Computed values

- reaction NiCl2* + H* → NiCl* + HCl* on Si-terminated NiSi2(111) precovered with 7.8 H per nm², in-plane cell area 1.15 nm²: harmonic transition-state theory on rev-vdW-DF2 (remark: this method missed its lab check on clean surfaces' barriers; an adsorbed state may be short-lived; the layer rearranges into a higher form than its reference, and a lower one may exist) log10 of the backward rate constant in s⁻¹ (300 °C, per site at unit coverages) 5.2
- reaction Si3H8* → SiH3SiHSiH3* + H* on Si-terminated tetragonal MoSi2(112) precovered with 3.6 (Cp) per nm², in-plane cell area 1.65 nm²: harmonic transition-state theory on r2SCAN+rVV10//rev-vdW-DF2 (remark: the same calculation in rev-vdW-DF2 missed its lab check on clean surfaces' barriers; the layer rearranges into a higher form than its reference, and a lower one may exist; the barrier may be too high, as the path starts above the reactants' lowest state; the search may have missed a lower arrangement of the layer) log10 of the backward rate constant in s⁻¹ (300 °C, per site at unit coverages) 4.1